Simulation summary

formula  symmetry  case  method  remark  result
the aqueous cleavage of the Si-O bond of Si(OH)2-O in the ring Si(OH)2O(SiH2O)2 (a cluster model of strained SiO2) by H3PO4 with H3O⁺  -  3 further explicit waters, etchant at 1 mol/L, its parts already together, associative path  ωB97M-V/SMD//B3LYP-D4  this method missed its lab check; the change with temperature is unreliable  overall free-energy barrier ΔG‡ (80 °C, largest climb from the reactants or any earlier minimum) 83.3 kJ/mol; log₁₀(k_TST/s⁻¹) per bond (80 °C, [preassociated etchant] = 1 M) 0.5; overall free-energy barrier ΔG‡ (160 °C, largest climb from the reactants or any earlier minimum) 101.1 kJ/mol; log₁₀(k_TST/s⁻¹) per bond (160 °C, [preassociated etchant] = 1 M) 0.8
bare tetragonal SrTiO3(001), TiO2-ended  -  ordered monolayer of the sulfonic acid C18H38O3S (R-SO3H → RSO3* + H*, R = octadecyl, H* on a surface anion), 2.2 molecules/nm², 2 per cell  rev-vdW-DF2  this kind of calculation missed its lab check  z_max(molecules) − z_max(uncoated surface), excluding H atoms 12.3 angstrom
α-quartz GeO₂  P3₁21  Al–N defect pair (AlGe–NO), ground-state structure at each charge state q  r2SCAN meta-GGA  the supercell may bias an open shell's anisotropy; not checked against measurements  rate of change of formation energy with (001) in-plane biaxial tensile strain at charge 0 -36 meV/%; strain derivative of the defect formation energy for uniaxial stress along [100] (tensile strain positive), charge state 0, minimum over defect orientations -29 meV/%; strain derivative of the defect formation energy for uniaxial stress along [100] (tensile strain positive), charge state 0, maximum over defect orientations 12 meV/%
OH⁻-induced splitting of Al(OH)₂(H₂O)-PH₂ (AlP model cluster) at its Al–P bond under aqueous conditions  -  3 additional explicit water molecules, 1 M etchant, hydrolysis  DLPNO-CCSD(T)/CBS//B3LYP-D4 plus ωB97M-V/SMD solvation  this method missed its lab check; the metal has fewer neighbors than in many solids, so may react far more easily than its film; the metal may hold too few waters; ωB97M-V's barriers on metals are below measured ones  overall free-energy barrier ΔG‡ (25 °C, largest climb from the reactants or any earlier minimum) 35.7 kJ/mol; log10 k (Eyring, per bond, k in s⁻¹, 25 °C, 1 M etchant) 6.5